Computed values

We ran r2SCAN+rVV10 on a neutral O vacancy in Sr5Bi2O2 in No. 123 (O-rich) and found that its formation energy is 6.16 eV. We ran r2SCAN+rVV10 on a neutral Ta vacancy in 6R-TaSe2 (site 3a at 0 0 0, Ta-rich) and found that its formation energy is 3.04 eV. We ran r²SCAN on a neutral F vacancy in RbZnBe3F9 in No. 188 (site 12l at 0.08 0.42 0.12, F-rich) and found that its formation energy is 6.64 eV. When a neutral In vacancy in InMoO4 in No. 65 (In-rich) is calculated with r2SCAN+U, the formation energy is 4.72 eV. When a neutral Ba vacancy in Ba2NdCu3O6 in No. 123 (Ba-rich) is calculated with r²SCAN, the formation energy is 6.83 eV. We ran r2SCAN+rVV10 on a neutral As vacancy in Rb3BAs2 in No. 15 (As-rich) and found that its formation energy is 3.67 eV. We ran r²SCAN on a neutral O vacancy in NbO2 in I41/a (site 16f at 0.11 0.39 0.49, O-rich) and found that its formation energy is 6.20 eV. We ran r²SCAN on a neutral Be vacancy in Be2GeSiP4 in No. 82 (site 2a at 0 0 0, Be-rich) and found that its formation energy is 3.76 eV. When a neutral N vacancy in B1 YN (N-rich) is calculated with r²SCAN, the formation energy is 2.89 eV. When a neutral O vacancy in Zn4OS3 in No. 215 (O-rich) is calculated with r²SCAN, the formation energy is 4.50 eV. We ran r²SCAN on a neutral S vacancy in CaGa2S4 in No. 66 (site 8l at 0.23 0.92 0, S-rich) and found that its formation energy is 2.89 eV. When a neutral Se vacancy in Ba2BiInSe5 in No. 36 (site 4a at 0 0.5 0.91, Se-rich) is calculated with r2SCAN+rVV10, the formation energy is 2.32 eV. We ran r²SCAN on a neutral Sb vacancy in Mg2Ir3Sb in P-3m1 (Sb-rich) (remark: ends as Ir on Sb's site beside a vacancy of Ir) and found that its formation energy is 1.38 eV. When a neutral C vacancy in Zr8C5N3 in R-3m (site 3a at 0 0 0, C-rich) is calculated with r²SCAN, the formation energy is 1.44 eV. When a neutral Mg vacancy in Mg4TiN4 in No. 2 (site 2i at 0.25 0.74 0.5, Mg-rich) is calculated with r²SCAN, the formation energy is 5.46 eV. We ran r²SCAN on a neutral W vacancy in TiW in No. 38 (site 2b at 0.5 0 0.74, W-rich) and found that its formation energy is 3.12 eV. We ran r²SCAN on a neutral Ru vacancy in Ca2Ru2O7 in Fd-3m (Ru-rich) and found that its formation energy is 7.33 eV. We ran r²SCAN on a neutral Li vacancy in ferroelectric LiNbO3 in No. 161 (Li-rich) and found that its formation energy is 5.65 eV. When a neutral Ga vacancy in Ba2AgZn4Ga3 in No. 115 (site 2g at 0 0.5 0.63, Ga-rich) is calculated with r²SCAN, the formation energy is 1.29 eV. When a neutral Cu vacancy in Cu2BeGeS4 in No. 121 (Cu-rich) is calculated with r²SCAN, the formation energy is 0.46 eV. When a neutral Sr vacancy in Ba3SrN2F2 in Cm (Sr-rich) is calculated with r²SCAN, the formation energy is 3.85 eV. When a neutral O vacancy in scheelite-type BaWO4 in No. 88 (O-rich) is calculated with r²SCAN, the formation energy is 5.51 eV. We ran r²SCAN on a neutral Co vacancy in ScZr6Co2 in Immm (site 4j at 0.5 0 0.12, Co-rich) and found that its formation energy is 0.85 eV. We ran r²SCAN on a neutral Si vacancy in Hf5Si4 in No. 92 (site 8b at 0.15 0.8 0.93, Si-rich) and found that its formation energy is 3.27 eV.